Computed values

Ca3GaN3 (space group P4/mmm, #123) by HSEsol (remark: without LO-TO splitting) => highest Γ-point phonon frequency 863 cm-1
Zr4Ti3VAs4 (space group C2/m, #12) by r²SCAN => E_f -1.1 eV per atom
YAu5 (space group P4/mmm, #123) by GGA-PBEsol => DOS near EF (about ±0.2 eV) 0.319 states/eV per atom, isotropic shear modulus μ (Hill approximation) 30.66 GPa, E_Hill 85.45 GPa, stiffness matrix element C11 146.0 GPa, stiffness matrix element C12 121.1 GPa, stiffness matrix element C13 123.0 GPa
BaPbCu4O6 (space group C2/m, #12) by vdW-DF3-opt2 => mean atomic volume 14 Å^3/atom
K2H2IBr3 (space group P3m1, #156) by GGA-PBEsol => hole effective mass (harmonic mean over directions) 2.635 m_0, ω_max(Γ) of the simulation cell 1468 cm-1, formation energy referenced to the P63/mmc phases of KHBr2 and KHI2 1.991 meV/atom
AuAlTe2 (space group I-42d) by r²SCAN => calculated energy band gap 0.7 eV
ScInGaN3 (space group P3m1, #156) by GGA-PBEsol => conduction-band effective mass 0.37 m_0
HfPdGe (space group F-43m, #216) by PBE0 => calculated smallest valence-to-conduction band gap at the same k-point 2.675 eV
PtCu2 (space group Fm-3m), on the lattice of PtAl2 by HSE12s (remark: without LO-TO splitting) => highest Γ-point phonon frequency 167 cm-1
SnSi2Ge2O9 (space group C2, #5) by vdW-DF3-opt2 (remark: doubtful) => hole effective mass (harmonic mean over directions) 3.001 m_0
Ca2MnO3 (space group Immm, #71) by GGA-PBEsol => DOS near EF (about ±0.2 eV) 0.149 states/eV per atom, spin polarisation near the Fermi level -27.72 %, maximum site-projected spin moment 2.608 μ_B
Cs2MgSnCl6 (space group Fm-3m) by GGA-PBEsol => B0 31 GPa